tetragonal ordered Zr₂Si₀.₅Ge₀.₅ (space group I422) by r2SCAN meta-GGA => density ρ 6.533 g cm⁻³, ⟨dNN⟩ 2.787 angstrom, average distance from Si to its 10 nearest neighbors 2.810 angstrom, average distance from Ge to its 10 nearest neighbors 2.810 angstrom
monoclinic SnZrSi₂O₇ (space group C2) by HSE06 hybrid DFT => density ρ 4.455 g cm⁻³, ⟨dNN⟩ 1.724 angstrom, a 7.017 angstrom, lattice parameter b 8.762 angstrom, cell length c 4.664 angstrom, angle β between the conventional lattice vectors a and c 100.6 deg
monoclinic CsPdI₃ (space group C2/m) by HSE06 hybrid DFT => density ρ 4.343 g cm⁻³, ⟨dNN⟩ 2.849 angstrom, a 7.854 angstrom, lattice parameter b 12.00 angstrom, cell length c 10.10 angstrom, angle β between the conventional lattice vectors a and c 94.89 deg
triclinic Zn₄Al₃GaP₄O₄ (space group P1) by r2SCAN meta-GGA => density ρ 4.004 g cm⁻³, ⟨dNN⟩ 2.012 angstrom, a 5.853 angstrom, lattice parameter b 6.089 angstrom, cell length c 6.983 angstrom, average nearest-neighbor distance for gallium atoms 1.943 angstrom
tetragonal Ca₄BiS₂I (space group I4/mmm) by r2SCAN meta-GGA => density ρ 4.034 g cm⁻³, ⟨dNN⟩ 3.031 angstrom, a 6.113 angstrom, cell length c 12.34 angstrom, average of the 6 shortest interatomic distances from the S site 3.067 angstrom
cubic InCuSb (space group F-43m) by r2SCAN meta-GGA => density ρ 7.501 g cm⁻³, ⟨dNN⟩ 2.784 angstrom, a 6.429 angstrom, average of the 4 shortest interatomic distances from the In site 2.784 angstrom
monoclinic Ti₄NO (space group P2/m) by DFT (PBEsol) => density ρ 5.115 g cm⁻³, ⟨dNN⟩ 2.074 angstrom, a 4.718 angstrom, lattice parameter b 2.965 angstrom, cell length c 5.139 angstrom, angle β between the conventional lattice vectors a and c 90.09 deg
tetragonal Hf₃VPt₄ (space group I4mm) by r2SCAN meta-GGA => density ρ 16.15 g cm⁻³, ⟨dNN⟩ 2.685 angstrom, a 4.869 angstrom, cell length c 11.85 angstrom, average distance from Hf to its 10 nearest neighbors 2.913 angstrom, average distance from V to its 10 nearest neighbors 2.882 angstrom
orthorhombic Sr₂YScNi₄Zn₂ (space group C222) by r2SCAN meta-GGA => density ρ 5.658 g cm⁻³, ⟨dNN⟩ 2.636 angstrom, a 5.938 angstrom, lattice parameter b 11.24 angstrom, cell length c 5.932 angstrom, average of the 5 shortest interatomic distances from the Ni site 2.598 angstrom
alpha-Li₂O, -1% uniaxial strain along [001] by DFT (PBEsol) => density ρ 2.075 g cm⁻³, ⟨dNN⟩ 1.980 angstrom, smallest first-neighbour distance of lithium 1.980 angstrom, longest Li–neighbour distance in the first coordination sphere 1.980 angstrom, strain averaged over the two transverse directions 0.099 % [observed: unstrained Li2O (Fm-3m): density 2.01 g/cm³ (298 K, theoretical density)]
Ti4RuCu3 (space group P4mm) by r2SCAN meta-GGA => density ρ 6.999 g cm⁻³, ⟨dNN⟩ 2.571 angstrom, a 4.360 angstrom, cell length c 6.031 angstrom, average of the 14 shortest interatomic distances from the Ru site 2.797 angstrom
hexagonal TiAs (space group P-6m2) by r2SCAN meta-GGA => density ρ 5.799 g cm⁻³, ⟨dNN⟩ 2.616 angstrom, a 3.485 angstrom, cell length c 3.343 angstrom, average of the 6 shortest interatomic distances from the As site 2.616 angstrom